Compound  Symmetry  Theory  Heat of formation [eV atom⁻¹]
Cu<sub>5</sub>Pd<sub>2</sub>O<sub>8</sub>  #71  r2SCAN meta-GGA  -0.64